First-principles data

Calculations on cubic WS2 (tungsten disulphide) (Pa-3) (at 0.5 GPa) with LDA (remark: doubtful: it includes the strain energy of another functional's geometry) yield an enthalpy with the R3m phase taken as zero of 650.7 meV per atom.

With r²SCAN, we obtain for monoclinic NaTaS3 (C2/m) (at 2 GPa) an enthalpy with the R3m phase taken as zero of -185.6 meV per atom.